Computed values

crystal  system  theory  remark  log10 of the rate constant from the adsorbed state in s⁻¹ at 250 °C
amorphous HfO2 with 6.7 OH per nm²  reaction Si3H8 → SiH2(SiH3)* + SiH3*, 1.19 nm² cell, gas at 10 Pa  transition-state theory on HSE06-D3(BJ)//r²SCAN+rVV10  r2SCAN+rVV10 missed its lab check on sticking probabilities; a higher saddle may lie on the way; a lower path may exist; one patch of a glass that a learned potential made; other bonds change too; with estimated vibrations  1.4